DFT results

PBEsol on HSE06 geometries predicts that the N$_\text{i}$–Zr$_\text{Hf}$ center in monoclinic HfO$_2$ (charge +2, spin 1/2, about C1 symmetry, nucleus: Hf with 7 O at 2.03 to 2.43 Å, 3.28 Å from the atom with the most spin) has a net spin on the atom (in its Voronoi cell) of 0.010 electrons.
r2SCAN + Kubo-Greenwood on PBEsol geometries predicts that randomly placed Zn atoms on Ru sites in Ru in P63/mmc (12.0 per 100 lattice sites, atoms at rest, averaged over directions) has a residual resistivity of 64.9 μΩ cm and a residual resistivity per defect concentration of 5.4 μΩ cm per % of sites.
B2GP-PLYP-D3(BJ)//ωB97X-D3(BJ) gives the gas-phase ion-pair formation e⁻ + SbMe2(NEtMe) → SbMe(NEtMe)⁺ + CH3⁻ + e⁻ (remark: not checked against measurements) a thermochemical threshold energy at 0 K of 8.63 eV.
r²SCAN predicts that an In atom (bonded to 5 O; 3.70 Å from the defect) at interstitial H (charge -1; as H on metal; nearest metals Zn at 1.6 Å, In at 1.9 Å, In at 2.3 Å, Zn at 3.0 Å and Zn at 3.5 Å) in amorphous indium gallium zinc oxide with an atomic ratio of In:Ga:Zn = 3:1:1 (remark: such values missed their lab check, which had only other elements; a learned potential made the glass; usually not the lowest form at this charge) has a quadrupole coupling C_Q of ¹¹⁵In of 292 MHz and a field-gradient asymmetry η of 0.66.